First-principles data

Within DFT-PBEsol, HfTa2TiN2 [Pm] is found to have a density of states within about 0.2 eV of the Fermi energy of 0.348 states/eV per atom, a Voigt–Reuss–Hill shear modulus of 137.3 GPa, a Young's modulus (Voigt–Reuss–Hill average) of 347.4 GPa, an intraband plasma frequency ωp (isotropic average) of 2.857 eV, a ⟨ρλ⟩ (orientational average) of 23.22 10⁻¹⁶ Ω m² and a Poisson's ratio from the Hill-averaged bulk and shear moduli of 0.265.
Within DFT-HSE06, powellite (calcium molybdate) (under biaxial strain of +1% in the (110) plane, other dimensions fixed) is found to have an avg. NN distance rNN of 1.883 Å, a shortest O nearest-neighbour distance of 1.763 Å and a maximum first-shell bond length around oxygen of 1.764 Å.
Within DFT-r2SCAN, ZnHgGe2O6 [R3] is found to have a calculated Eg of 1.35 eV.
BaSrSe2O8 [P-3m1] was studied in MACE-MPA-0 (machine-learned potential), where its formation energy per atom equals -1.81 eV atom⁻¹.
Within ωB97X, BaCaPCl [R3m] is found to have a calculated Eg of 6.56 eV.
Mg2SeTe [P4/mmm] was studied in vdW-DF2 (remark: without LO-TO splitting), where its highest-frequency Γ mode without LO–TO splitting equals 202 1/cm.
Within DFT-HSE06, In2PbCl6 [R3] is found to have a calculated Eg of 3.58 eV.
Within DFT-PBEsol, BaTiAs2 [P63/mmc] is found to have a density of states within about 0.2 eV of the Fermi energy of 0.288 states/eV per atom, a Voigt–Reuss–Hill shear modulus of 34.81 GPa, a Young's modulus (Voigt–Reuss–Hill average) of 89.28 GPa, a C11 of 93.14 GPa, a C12 of 45.28 GPa and a C13 of 55.93 GPa.